{"formula": "Cu₄Ba₂GeSb₃", "sg": "P-4m2", "case": "neutral Sb-on-Cu antisite (site 1 of 3), 30-atom simulation cell", "xc": "r2SCAN", "mean outward shift of the defect site's first shell of neighbours [Å]": 0.253, "largest shift of a host atom [Å]": 0.271}
{"formula": "In4GaAs4Sb", "sg": "Imm2", "case": "neutral As vacancy (site 2 of 4), 30-atom cell", "xc": "r2SCAN", "mean outward shift of the defect site's first shell of neighbours [Å]": -0.185, "largest shift of a host atom [Å]": 0.847}
{"formula": "La2AuGe", "sg": "P4/mmm", "case": "neutral La-on-Au antisite, 32-atom cell", "xc": "PBEsol", "mean outward shift of the defect site's first shell of neighbours [Å]": 0.152, "largest shift of a host atom [Å]": 0.264}
{"formula": "HfGe₃O₈", "sg": "C2/m", "case": "neutral vacant O site (site 3 of 3), 36-atom simulation cell", "xc": "r2SCAN", "mean outward shift of the defect site's first shell of neighbours [Å]": 0.020, "largest shift of a host atom [Å]": 0.370}
{"formula": "VTi₂CN₂", "sg": "I4mm", "case": "neutral vacant C site, 30-atom simulation cell", "xc": "r2SCAN", "mean outward shift of the defect site's first shell of neighbours [Å]": 0.090, "largest shift of a host atom [Å]": 0.238}
{"formula": "AlAuCaSr", "sg": "Amm2", "case": "neutral Al-on-Sr antisite, 24-atom simulation cell", "xc": "r2SCAN", "mean outward shift of the defect site's first shell of neighbours [Å]": -0.321, "largest shift of a host atom [Å]": 0.994}
{"formula": "MnGdSi", "sg": "P4/nmm", "case": "neutral vacant Gd site, 24-atom simulation cell", "xc": "PBEsol", "mean outward shift of the defect site's first shell of neighbours [Å]": -0.025, "largest shift of a host atom [Å]": 0.145}
{"formula": "Y₆Se₂S₃", "sg": "P-1", "case": "neutral vacant Y site (next to 3 S and 3 Se), 33-atom simulation cell", "xc": "r2SCAN", "mean outward shift of the defect site's first shell of neighbours [Å]": -0.001, "largest shift of a host atom [Å]": 0.062}
{"formula": "PdY₂Ca", "sg": "P4/mmm", "case": "neutral vacant Pd site, 32-atom simulation cell", "xc": "r2SCAN", "mean outward shift of the defect site's first shell of neighbours [Å]": 0.007, "largest shift of a host atom [Å]": 0.050}
{"formula": "W3MoSSe7", "sg": "Pm", "case": "neutral W vacancy (site 2 of 3), 24-atom cell", "xc": "r²SCAN+rVV10", "mean outward shift of the defect site's first shell of neighbours [Å]": 0.032, "largest shift of a host atom [Å]": 0.473}
{"formula": "Al₆Ni₃NbTa₂", "sg": "Cm", "case": "neutral vacant Ni site (next to 4 Al, 3 Ni and 4 Ta), 36-atom simulation cell", "xc": "r2SCAN", "mean outward shift of the defect site's first shell of neighbours [Å]": -0.010, "largest shift of a host atom [Å]": 0.125}
{"formula": "Al₂CuMo", "sg": "P4/mmm", "case": "neutral Mo-on-Cu antisite, 32-atom simulation cell", "xc": "r2SCAN", "mean outward shift of the defect site's first shell of neighbours [Å]": 0.031, "largest shift of a host atom [Å]": 0.088}
{"formula": "Ba₃Ge₂Si₂", "sg": "Immm", "case": "neutral vacant Ge site, 35-atom simulation cell", "xc": "r2SCAN", "mean outward shift of the defect site's first shell of neighbours [Å]": -0.016, "largest shift of a host atom [Å]": 0.113}
{"formula": "Pd4Cu3Ga", "sg": "I4/mmm", "case": "neutral Pd-on-Ga antisite, 32-atom cell", "xc": "r2SCAN", "mean outward shift of the defect site's first shell of neighbours [Å]": 0.084, "largest shift of a host atom [Å]": 0.105}
{"formula": "Ge₆SSe₄Te", "sg": "P1", "case": "neutral vacant Ge site (site 4 of 6), 24-atom simulation cell", "xc": "PBEsol", "mean outward shift of the defect site's first shell of neighbours [Å]": -0.034, "largest shift of a host atom [Å]": 0.532}
{"formula": "SrYZn2Ga2", "sg": "P-3m1", "case": "neutral Ga-on-Zn antisite, 24-atom cell", "xc": "r2SCAN", "mean outward shift of the defect site's first shell of neighbours [Å]": 0.025, "largest shift of a host atom [Å]": 0.046}
{"formula": "CoFrBr₃", "sg": "P6₃/mmc", "case": "neutral vacant Br site, 30-atom simulation cell", "xc": "r2SCAN", "mean outward shift of the defect site's first shell of neighbours [Å]": 0.328, "largest shift of a host atom [Å]": 0.329}
{"formula": "Sn₃Cu₈Sc", "sg": "P3m1", "case": "neutral vacant Cu site (site 3 of 4), 36-atom simulation cell", "xc": "r2SCAN", "mean outward shift of the defect site's first shell of neighbours [Å]": -0.036, "largest shift of a host atom [Å]": 0.129}
{"formula": "Cu2TeBr6", "sg": "R-3", "case": "neutral Te-on-Cu antisite, 36-atom cell", "xc": "r²SCAN+D3(BJ)", "mean outward shift of the defect site's first shell of neighbours [Å]": 0.335, "largest shift of a host atom [Å]": 0.399}
{"formula": "TiIr5", "sg": "Cmmm", "case": "neutral Ti vacancy, 36-atom cell", "xc": "r2SCAN", "mean outward shift of the defect site's first shell of neighbours [Å]": -0.006, "largest shift of a host atom [Å]": 0.060}
{"formula": "Al₂Zr₈C₃N₃", "sg": "P-3m1", "case": "neutral vacant N site (site 1 of 2), 48-atom simulation cell", "xc": "r2SCAN", "mean outward shift of the defect site's first shell of neighbours [Å]": 0.056, "largest shift of a host atom [Å]": 0.068}
{"formula": "TaNb2N3", "sg": "P-3m1", "case": "neutral Ta vacancy, 48-atom cell", "xc": "r2SCAN", "mean outward shift of the defect site's first shell of neighbours [Å]": 0.037, "largest shift of a host atom [Å]": 0.093}
{"formula": "GaCo₂Hf", "sg": "P6₃/mmc", "case": "neutral vacant Ga site, 32-atom simulation cell", "xc": "r2SCAN", "mean outward shift of the defect site's first shell of neighbours [Å]": -0.168, "largest shift of a host atom [Å]": 0.195}
{"formula": "FeCo5Ni12", "sg": "Cmmm", "case": "neutral Fe-on-Co antisite (site 2 of 3), 36-atom cell", "xc": "PBEsol", "mean outward shift of the defect site's first shell of neighbours [Å]": 0.008, "largest shift of a host atom [Å]": 0.018}
{"formula": "ordered CdS₀.₈Se₀.₂", "sg": "R-3m", "case": "neutral vacant S site (site 1 of 2), 30-atom simulation cell", "xc": "r2SCAN", "mean outward shift of the defect site's first shell of neighbours [Å]": 0.073, "largest shift of a host atom [Å]": 0.074}
{"formula": "ordered Sc₂Ga₂.₅Al₀.₅", "sg": "P4/m", "case": "neutral vacant Ga site (4-fold site), 30-atom simulation cell", "xc": "r2SCAN", "mean outward shift of the defect site's first shell of neighbours [Å]": -0.196, "largest shift of a host atom [Å]": 0.197}
{"formula": "Hf3FeCo2", "sg": "P-3m1", "case": "neutral Co vacancy (site 3 of 3), 36-atom cell", "xc": "r2SCAN", "mean outward shift of the defect site's first shell of neighbours [Å]": -0.043, "largest shift of a host atom [Å]": 0.058}
{"formula": "ordered LaCd₀.₅Zn₀.₅AsO", "sg": "P-4m2", "case": "neutral vacant Zn site, 32-atom simulation cell", "xc": "r2SCAN", "remark": "doubtful: the result may have an error that comes from the set-up or the analysis", "mean outward shift of the defect site's first shell of neighbours [Å]": -0.068}
{"formula": "Mg2Zn4S5Se", "sg": "Cm", "case": "neutral S vacancy (site 5 of 5), 36-atom cell", "xc": "HSE06", "mean outward shift of the defect site's first shell of neighbours [Å]": -0.187, "largest shift of a host atom [Å]": 0.574}
{"formula": "W3ReS2Se6", "sg": "Pm", "case": "neutral W vacancy (site 1 of 3), 24-atom cell", "xc": "r²SCAN+rVV10", "mean outward shift of the defect site's first shell of neighbours [Å]": -0.006, "largest shift of a host atom [Å]": 0.412}
{"formula": "Mo₂TaTi", "sg": "P4mm", "case": "neutral Mo-on-Ti antisite, 32-atom simulation cell", "xc": "r2SCAN", "mean outward shift of the defect site's first shell of neighbours [Å]": -0.008, "largest shift of a host atom [Å]": 0.047}
{"formula": "ordered Mg₀.₃₇₅Cd₀.₆₂₅Te", "sg": "Pm", "case": "neutral vacant Mg site (site 3 of 3), 32-atom simulation cell", "xc": "r2SCAN", "mean outward shift of the defect site's first shell of neighbours [Å]": 0.118, "largest shift of a host atom [Å]": 0.360}